{"formula": "Ba2CoAgC", "sg": "P4/mmm", "xc": "HSE06", "formation energy [eV/atom]": 0.23}